Task: estimate the DFT-HSE06 result for tungsten chromium platinum nitride (WCr2PtN) (space group P4/mmm).
Answer: magnetic moment per atom 0.0 μ_B/atom